formula, space group, functional, result
Ba3Bi2RuO9, P-3c1, r²SCAN, 4d orbital population per Ru atom (occupied states) 5.6; Ru 4d-band center vs. E_F (occupied states) -4.35 eV; 2p orbital population per O atom (occupied states) 5.1; O 2p-band center vs. E_F (occupied states) -3.03 eV
Ta5WAs2, Immm, r²SCAN, product of resistivity and electron mean free path along the least favourable axis 24.9 ×10⁻¹⁶ Ω m²
RhMgCa₂Sr, P4/mmm, r²SCAN, unscreened free-electron (Drude) plasma energy 3.68 eV; lowest principal unscreened plasma frequency 3.22 eV; lowest bulk plasmon energy 4.96 eV; extent of the optically clear region above the plasmon energy 0.00 eV; −ε_1/ε_2 at 633 nm 0.37; solar absorptance of an opaque sample 42 %
MoInNa₂F₈, Cmmm, r2SCAN+U, density-of-states mass of conduction electrons 0.50 m_0; effective density of states at the conduction band edge at room temperature 8.9e+18 cm^-3; energy offset of the next same-spin conduction band 1.63 eV; E_CBM(opposite spin) − E_CBM 0.07 eV; m_h* 16 m_0; hole DOS mass m_dh 10 m_0
Zr8C4ON3, R-3m, r²SCAN, 2p orbital population per N atom (occupied states) 4.2; N 2p-band center vs. E_F (occupied states) -4.77 eV
K2TiP2, Ibam, r2SCAN+rVV10, energy spacing of the two uppermost valence bands 0.79 eV
In₂Ca₆NF, Fm-3m, r²SCAN, unscreened free-electron (Drude) plasma energy 3.66 eV; lowest bulk plasmon energy 1.25 eV; extent of the optically clear region above the plasmon energy 0.03 eV; solar absorptance of an opaque sample 60 %; daylight transmittance of a 10 nm film 52 %; mean interband ε″ (800–2500 nm) 1.2
Ga₃In₂Ag₈, P2/m, r²SCAN, absorption cross section per unit volume of a small sphere in water from 400 to 700 nm 11 μm²/μm³; absorption cross section per unit volume of a small sphere in water from 700 to 1350 nm 2.5 μm²/μm³